Simulation summary

rev-vdW-DF2 predicts that a bilayer of MoSSe (S-Mo-Se from the bottom) on MoSSe (Se-Mo-S from the bottom) sliding from AbA BcB to AbA CaC stacking (at +2% biaxial strain, sites lettered from the bottom, anions in capitals) (remark: not checked against measurements) has a lattice constant (fixed at the monolayer value under this strain) of 3.292 Å, a change in the electrostatic potential step (top vacuum minus bottom vacuum) of 161.6 mV, a switchable P_2D (half the absolute change in vertical dipole per area) of 0.715 pC/m, a 2D elastic coefficient C11 for an individual layer of 108.7 N/m and a 2D elastic coefficient C12 for an individual layer of 25.1 N/m.
optB86b-vdW predicts that few-layer MoSe2 (5 layers, AbA BcB AbA CaC AbA stacking order) (stacking sequence read from the bottom up, capital letters denote anions) (remark: not checked against measurements) has a lattice constant (fixed at the monolayer value) of 3.291 Å, an electrostatic potential difference (vacuum above minus vacuum below) of 0.0 mV and a 2D electric polarization along the upward surface normal of 0.000 pC/m.
rev-vdW-DF2 predicts that a bilayer of PtSSe (S-Pt-Se from the bottom) on ZrS2 sliding from AbC AbC to AbC BcA stacking (sites lettered from the bottom, anions in capitals, strained to a common lattice) (remark: not checked against measurements) has a lattice constant of 3.643 Å, a change in the electrostatic potential step (top vacuum minus bottom vacuum) of 106.6 mV and a switchable P_2D (half the absolute change in vertical dipole per area) of 0.472 pC/m.
rev-vdW-DF2 gives a HfSe2-supported SnSSe layer (S-Sn-Se bottom to top) under the AbC AbC → AbC BcA sliding transition (stacking written from the bottom layer up, anion sites capitalized, lattice mismatch fully accommodated by strain) (remark: not checked against measurements) a lattice constant of 3.746 Å, a change in the electrostatic potential step (top vacuum minus bottom vacuum) of 0.7 mV and a switchable P_2D (half the absolute change in vertical dipole per area) of 0.003 pC/m.